First-principles data

Task: estimate the r²SCAN+SOC result for Hf(Zr) in ZrTa3Nb4 in P4/mmm (1 out of 4) (remark: doubtful: it includes the strain energy of another functional's geometry).
Answer: energy of substitution -0.09 eV

Task: estimate the r²SCAN+SOC result for Ge(Sb) in Sr2Rh5Sb4 in Fmmm (1 out of 12) (remark: doubtful: it includes the strain energy of another functional's geometry).
Answer: energy of substitution -0.46 eV

Task: estimate the MACE-MPA-0 (machine-learned potential) result for S(P) in In3P2O8 in I-43d (1 out of 8).
Answer: energy of substitution 3.52 eV

Q: What does PET-MAD-S 1.6 (machine-learned potential) give for Al(Ge) in SrLaAuGe in F-43m (1 out of 8)?
A: The energy of substitution is 1.10 eV.

Q: What does HSE06 give for Cd substituting for Hg in K2HgGeI6 in R3 (1 in 4) (remark: doubtful: it includes the strain energy of another functional's geometry)?
A: The energy of substitution is -0.52 eV.

Q: What does PBEsol give for Hf substituting for Zr in Zr4RhGe in I422 (1 in 16)?
A: The energy of substitution is 0.09 eV.

Q: What does PBEsol give for Zn(Ag) in chalcopyrite AgAlTe2 (1 out of 8)?
A: The energy of substitution is 0.76 eV.

Q: What does r2SCAN give for K substituting for Rb in Cs3RbBr4 in I4/mmm (1 in 5)?
A: The energy of substitution is 0.11 eV.

Q: What does r²SCAN+rVV10 give for Hg(In) in Ag2BiInS4 in Pmn21 (1 out of 4) (remark: doubtful: it includes the strain energy of another functional's geometry)?
A: The energy of substitution is 2.28 eV.

Q: What does rVV10 give for Cl(S) (site 3 of 4) in PtSTe in Pm (1 out of 16)?
A: The energy of substitution is -0.15 eV.

Q: What does PET-OMAD-S (machine-learned potential) give for Ta substituting for Hf (site 1 of 2) in Hf2InTe4 in P2/m (1 in 8)?
A: The energy of substitution is 1.69 eV.

Q: What does MACE-MPA-0 (machine-learned potential) give for Bi substituting for Se in Ag3NO3Se in R3c (1 in 4)?
A: The energy of substitution is 0.54 eV.